Calculated properties

amorphous Si3N4 with 4.3 F and 4.3 NH per nm², reaction HfCp(NMe2)3 → Hf(C5H5)(NMe2)2* + NMe2* (opening one of the surface's Si-N bonds; HfCp(NMe2)3 = (cyclopentadienyl)tris(dimethylamido)hafnium), 1.16 nm² cell by optB88-vdW//r²SCAN+rVV10 (remark: r2SCAN+rVV10 missed its lab check on barriers; a higher saddle may lie on the way; crowded by its periodic images; its edge-sharing tetrahedra may be unusually reactive; one patch of a glass that a learned potential made; the saddle covers only part of the step; the slab has a lower form) -> transition-state level, with the zero of energy at the separated reactants -1.00 eV
non-crystalline SiO2 with 4.1 surface OH groups per square nanometer, reaction O-H* + MoCl5 → O-MoCl4* + HCl at a full inhibitor layer of methanesulfonic acid (bound by MeSO3H + OH* → CH3SO3* + H2O; 3.4 per nm²), supercell area of 1.45 nm² by rev-vdW-DF2//r²SCAN+rVV10 (remark: not checked against measurements; a higher saddle may lie on the way; one patch of a glass that a learned potential made; the slab has a lower form) -> transition-state level, with the zero of energy at the separated reactants 2.07 eV, energy barrier with respect to the adsorbed state 2.68 eV, ETS(inhibited) − ETS(uninhibited), each at its best site 2.38 eV